6H-SiC (space group P63mc), started as P63mc (form 1); RPBE (remark: doubtful: it includes the strain energy of another functional's geometry); energy relative to the P3m1 structure -0.47 meV/atom